| Compound | Symmetry | System | Theory | Remark | Result |
|---|---|---|---|---|---|
| IrSi (iridium silicide) | Pnma, no. 62 | Ru_i diffusion, b is the shortest and c the longest lattice vector | r2SCAN | not checked against measurements | migration barrier (along [010]) 1.88 eV; migration barrier (in all three dimensions) 2.56 eV; solution energy at the highest saddle (against bulk Ru) 4.18 eV |
| reaction TaH(NH3)Cp2* → TaH(NH2)Cp2* + H* on N-terminated ε-TaN(10-11) | - | - | r2SCAN+rVV10//rev-vdW-DF2 | this method puts whole depositions too far uphill; an adsorbate's ring lies on the surface, and has nearly left its metal | reaction energy (each species adsorbed separately) -1.59 eV |